r2SCAN+rVV10 run on a shorted capacitor of wurtzite Ga0.67Sc0.33N (0001) between N-ended VN(111) electrodes, 8 cation planes thick, ordered alloy with zigzag chains of the rarer cation, rock-salt VN strained to fit the film, abrupt single-domain model, at the interface that the polarization points toward (remark: not checked against measurements; an electrode reconstructed) finished: interfacial Ga–V contact density (Ga in the film, V in the electrode) = 3.5 per nm², minimum Ga(film)–V(electrode) interatomic distance d_min = 3.03 angstrom, interatomic distance averaged over Ga(film)···V(electrode) contacts = 3.03 angstrom, interfacial Sc–V contact density (Sc in the film, V in the electrode) = 10.6 per nm², minimum Sc(film)–V(electrode) interatomic distance d_min = 3.25 angstrom, interatomic distance averaged over Sc(film)···V(electrode) contacts = 3.26 angstrom
rev-vdW-DF2 run on Sc in place of one Si atom 0.4 Å below the Sc-terminated ScSi(010) surface, axes c < a < b (remark: this method missed its lab check on pure metals; run without spin, though it may be magnetic; reference state: run without spin, though it may be magnetic) finished: E_segr from a like site at 5.4 Å depth to this site (negative if exothermic) = -0.62 eV
DFT-PBEsol run on hydroxyl-terminated α-Al₂O₃(0001) (15.3 μ-OH/nm²), band of the bend of CH bonded to two C (mixed with the C-C stretch of CH bonded to two C; antisymmetric deformation of CH3 bonded to C; the highest in wavenumber of 7 such; one mode per cell) at the reacting site after the step O-H* + Hf(MeCp)2Me(OMe) → O-Hf(MeCp)2(OMe)* + CH4, 1.4 nm² cell (remark: not checked against measurements; the product may have lower forms; rough, from few k-points) finished: I_IR per cell (in-plane, x + y) = 9.4 km/mol
DFT-r2SCAN run on platinum dialuminide (PtAl₂) in #225, fluorite-type structure, in biaxial tension in (111), equal strains in the plane, free along its normal (remark: past the first instability in r2SCAN) finished: ε_zz at ε_xx = ε_yy = 20% = -12.2 %, ε_zz at ε_xx = ε_yy = 22% = -12.7 %
RPBE//rev-vdW-DF2 run on Ni(CH3CH(CH2)CH3)(tmeda)Cl adsorbed on Al-terminated Ni2Al3(10-11), tmeda: tetramethylethylenediamine (remark: the same calculation in rev-vdW-DF2 missed its lab check; some starts fell apart, so it may be short-lived) finished: reaction energy of formation from solid nickel and the gases CH₄, NH₃, HCl and H₂ = 10.64 eV
r2SCAN+rVV10 run on unfunctionalized (101̄0) face of ZnO in the wurtzite structure, surface Zn atom (bonded to 3 O, and to F of the adsorbate; 0.1 Å above the adsorbate-free surface's top heavy atom; one of 2 alike) beside the adsorbed product of the step WF6 → WF5* + F*, coverage 0.75 per nm² (remark: the product may have lower forms) finished: min. Zn-O bond distance = 1.95 angstrom, length of the longest zinc–oxygen bond = 2.12 angstrom, zinc–fluorine bond distance to the adsorbate = 1.90 angstrom
DFT-HSE06 run on antiferrodistortive strontium titanate, Ag incorporated on the Ti sublattice (Ag(Ti)), net spin 0 μB at charge +1 and 1 μB at charge 0 (remark: the same atoms are lower as another defect; one charge is never the lowest (negative U); depends on the cell's size; may include a distortion of the host itself; such values missed their lab check) finished: structural relaxation energy of the q = +1 state from the atomic positions of the q = 0 state = 1.00 eV, electron–phonon coupling strength (Huang–Rhys factor) in charge state +1, from the geometry of charge state 0 = 20, effective vibrational energy ħΩ of the charge +1 state along the +1/0 configuration coordinate = 42 meV, structural relaxation energy of the q = 0 state from the atomic positions of the q = +1 state = 1.14 eV, electron–phonon coupling strength (Huang–Rhys factor) in charge state 0, from the geometry of charge state +1 = 22, effective vibrational energy ħΩ of the charge 0 state along the +1/0 configuration coordinate = 44 meV
HSE06-D3(BJ)//r2SCAN+rVV10 run on AlN(0001) with co-adsorbed H on surrounding sites, reaction GeH4(g) + NH2* → NH(GeH3)* + H2(g) (exchange with a surface group; the two bonds swap partners) at a surface Al atom, H on three top atoms in four, a neighbouring Al bears H, 1.00 nm² cell (remark: not checked against measurements; a higher saddle may lie on the way; a lower path may exist; the surface rearranged as it relaxed) finished: E_a (relative to the adsorbed state) = 3.44 eV, E_TS relative to separated reactants = 2.50 eV, backward barrier from the adsorbed products = 2.65 eV
DFT-r2SCAN run on zirconia (ZrO₂) in #14, baddeleyite structure, axes a < b < c, β = 99°, in shear on (110) along [00-1], other stresses relaxed finished: ΔV/V_0 at shear strain γ = 11.4% = 1.6 %, ΔV/V_0 at shear strain γ = 11.8% = 1.8 %, ΔV/V_0 at shear strain γ = 12.2% = 2.3 %
DFT-r2SCAN run on amorphous Ga-Zn-O with Ga:Zn = 1:5, Zn atom (bonded to 4 O; 3.93 Å from the defect) at interstitial H (charge +1; as a hydroxyl; nearest metals Zn at 2.4 Å, Zn at 2.5 Å, Zn at 2.6 Å, Zn at 2.8 Å and Zn at 2.8 Å) (remark: such values missed their lab check; a learned potential made the glass) finished: ⁶⁷Zn quadrupolar coupling constant C_Q = 22.7 MHz, asymmetry parameter of the nuclear quadrupole interaction = 0.27
rev-vdW-DF2 run on pristine (101̄0) facet of Ru, ordered monolayer of the thiol C8H18S (R-SH → RS* + ½ H2, R = octyl), 4.36 molecules per nm², 1 per cell (remark: this kind of calculation missed its lab check) finished: film thickness from the topmost atom of the uncoated substrate to the topmost atom of the monolayer, ignoring hydrogen = 9.5 angstrom
DFT-r2SCAN run on In-Ga-Zn oxide (amorphous, 2:1:1 metal atomic ratio), O atom (bonded to 1 Ga and 2 Zn; 3.11 Å from the defect) at an O vacancy holding one H (charge -1; as H on metal; the missing O was bonded to 1 In, 1 Ga and 1 Zn; nearest metals Ga at 1.5 Å, In at 1.9 Å, Zn at 2.4 Å, Ga at 3.4 Å and Ga at 3.6 Å) (remark: such values missed their lab check; a learned potential made the glass; it may ionize in a larger cell; metals trap two of the electrons, and in HSE06 such forms are almost never as stable as charge +1) finished: C_Q (e²qQ/h) of ¹⁷O = 4.20 MHz, asymmetry parameter of the nuclear quadrupole interaction = 0.65